Simulation summary

Task: estimate the r2SCAN meta-GGA result for Rh2ZrMg (space group P4/mmm, tetragonal).
Answer: elastic shear modulus 62 GPa and Young modulus 163 GPa

Q: What does r2SCAN meta-GGA give for the (010) surface of AgAl2F7 (space group Imma)?
A: The surface energy per unit area is 0.66 J/m^2.